rev-vdW-DF2 run on GeCl4/(2×2)-O/Ru(0001) with a quarter monolayer of hcp-site O, molecularly adsorbed at 0.99 per nm² (remark: at best metastable, as a reacted form is lower in r2SCAN+rVV10) finished: d_min(Cl_ads-Ru_surf) = 2.48 angstrom
vdW-DF2 run on WCl6/RuAl(110) adsorption system with a bare substrate, molecularly adsorbed at 1.00 per nm² (remark: at best metastable, as a reacted form is lower in r2SCAN+rVV10) finished: d_min(Cl_ads-Ru_surf) = 2.55 angstrom
rev-vdW-DF2 run on SiHCl3 adsorbed on Ru/Si-terminated CsCl-type RuSi(110) (remark: some starts fell apart, so it may be short-lived) finished: d_min(Cl–Ru), adsorbate Cl to surface Ru = 2.81 angstrom, longest Cl–Si bond in the adsorbed species = 2.07 angstrom, intramolecular Si–H bond length of the adsorbed species = 1.48 angstrom
RPBE run on HCl/RuO2(110) adsorption system with a bare substrate, coverage 0.85 per nm², reacted: split into Cl (on Ru) and H (on O), 1 Cl-H bond opened (remark: the slab's magnetism is unchecked) finished: d_min(Cl_ads-Ru_surf) = 2.37 angstrom